{"formula": "free-standing (010) slab of monoclinic (P21/c) Hf0.5Zr0.5O2 with 6 cation layers", "case": "alternating Hf/Zr layers, 1 × (3 O → 2 N) substitution per face per 27 Å² cell", "xc": "HSE06 on r²SCAN+rVV10 geometries", "remark": "not checked against measurements", "magnitude of the vacuum-level step across the film [eV]": 0.10, "ionisation potential shift relative to the clean slab (measured from the bulk valence band maximum, averaged over the two faces) [eV]": -2.14}